DFT results

- bare copper(111), reaction [C6H6N]* + HfCp2Cl2 → Cl* + [C6H6N]Hf(C5H5)2Cl (HfCp2Cl2 = dichlorobis(cyclopentadienyl)hafnium) at a full inhibitor layer of aniline (bound by aniline → C6H6N* + ½ H2; 5.4 per nm²), 1.48 nm² surface unit cell: r²SCAN+rVV10 (remark: a surface atom is drawn up, over an unknown barrier; an inhibitor lifts off the surface, over an unknown barrier; an unconfirmed saddle) Bader charge of the reacting Cu atom at the transition state 0.67 e, Bader charge of the reacting N atom at the transition state -1.24 e, Bader charge of the reacting Hf atom at the transition state 2.23 e, Bader charge of the reacting Cl atom at the transition state -0.67 e